{"compound": "Pb2TiZrO6", "space_group": "Fm-3m", "method": "r²SCAN", "density [g/cm³]": 8.159, "mean distance to the nearest neighbour [Å]": 2.152, "lattice constant a [Å]": 8.086, "mean distance from the Ti site to its 6 nearest neighbours [Å]": 1.960}
{"compound": "K4PtPdC4", "space_group": "P-3m1", "method": "GGA-PBEsol", "density [g/cm³]": 3.585, "mean distance to the nearest neighbour [Å]": 2.098, "lattice constant a [Å]": 5.096, "lattice constant c [Å]": 10.42, "mean distance from the K site to its 9 nearest neighbours [Å]": 3.238}